Computed values

## bare W(110), MoOF4 adsorbed on a full inhibitor layer of (dimethylamino)trimethylsilane (bound by SiMe3(NMe2) → SiC5H14N* + ½ H2; 2.0 per nm²), 1.48 nm² cell
optB88-vdW//r2SCAN+rVV10 results
remark: not checked against measurements
adsorption energy of the intact molecule, negative when bound: -1.66 eV

## amorphous Al2O3 film surface with an areal OH density of 7.2/nm², bis(ethylcyclopentadienyl)ruthenium adsorbed on a full inhibitor layer of acetylacetone (enol) (bound by Hacac + OH* → C5H7O2* + H2O; 3.6 per nm²), less one molecule per cell,, 1.11 nm² cell
ωB97M-V//r2SCAN+rVV10 results
remark: not checked against measurements; one patch of a glass that a learned potential made; the slab has a lower form
adsorption energy of the intact molecule, negative when bound: -0.87 eV

## amorphous SiO2 with 4.1 OH per nm², HfCl4 adsorbed on a full inhibitor layer of tris(dimethylamino)(methyl)silane (bound by SiMe(NMe2)3 + H* → SiC5H15N2* + C2H7N; 1.4 per nm²), less one molecule per cell,, 1.45 nm² cell
r2SCAN+rVV10 results
remark: not checked against measurements; one patch of a glass that a learned potential made; the slab has a lower form
adsorption energy of the intact molecule, negative when bound: -1.48 eV

## amorphous HfO2 film surface with an areal OH density of 6.7/nm², tetrakis(dimethylamido)hafnium adsorbed on a full inhibitor layer of methanethiol (bound by MeSH + OH* → CH3S* + H2O; 3.3 per nm²), less one molecule per cell,, 1.19 nm² cell
r2SCAN+rVV10 results
remark: not checked against measurements; one patch of a glass that a learned potential made
adsorption energy of the intact molecule, negative when bound: -1.25 eV

## TiN(111) + 1 ML O (next-layer N sites) + 1/3 ML H (on O), tricarbonyl(trimethylenemethane)ruthenium adsorbed, 0.93 nm² cell
optB88-vdW//r2SCAN+rVV10 results
remark: not checked against measurements
adsorption energy of the intact molecule, negative when bound: -0.81 eV

## Ru(0001) (clean surface), bis(ethylcyclopentadienyl)ruthenium adsorbed on a full inhibitor layer of thiophene (bound by thiophene → C4H4S*; 2.5 per nm²), 1.57 nm² cell
optB88-vdW//r2SCAN+rVV10 results
remark: not checked against measurements
adsorption energy of the intact molecule, negative when bound: -1.14 eV

## Mo(110) (clean surface), MoCl5 adsorbed on a full inhibitor layer of 2,2,6,6-tetramethyl-3,5-heptanedione (enol) (bound by Hthd → C11H19O2* + ½ H2; 1.3 per nm²), 1.54 nm² cell
optB88-vdW//r2SCAN+rVV10 results
remark: not checked against measurements; its electronic state is in doubt
adsorption energy of the intact molecule, negative when bound: -5.62 eV

## Co(0001) (clean surface), bis(cyclopentadienyl)cobalt adsorbed on a full inhibitor layer of bis(dimethylamino)dimethylsilane (bound by SiMe2(NMe2)2 → SiC6H17N2* + ½ H2; 0.7 per nm²), 1.47 nm² cell
rev-vdW-DF2//r2SCAN+rVV10 results
remark: not checked against measurements
adsorption energy of the intact molecule, negative when bound: -1.04 eV

## a-Si3N4 slab terminated by NH2 (4.3 nm⁻²) and NH (4.3 nm⁻²), methanesulfonic acid adsorbed, 1.16 nm² cell
rev-vdW-DF2//r2SCAN+rVV10 results
remark: not checked against measurements; one patch of a glass that a learned potential made; the slab has a lower form
adsorption energy of the intact molecule, negative when bound: -1.00 eV

## Cu(111) (clean surface), bis(ethylcyclopentadienyl)ruthenium adsorbed on a full inhibitor layer of butylphosphonic acid (bound by BuPO3H2 → PC4H10O3* + ½ H2; 5.4 per nm²), 1.48 nm² cell
r2SCAN+rVV10 results
remark: not checked against measurements
adsorption energy of the intact molecule, negative when bound: -0.60 eV

## amorphous TiO2 film surface with an areal OH density of 4.1/nm², (cyclopentadienyl)trimethoxohafnium adsorbed, 1.46 nm² cell
r2SCAN+rVV10 results
remark: not checked against measurements; one patch of a glass that a learned potential made
adsorption energy of the intact molecule, negative when bound: -2.39 eV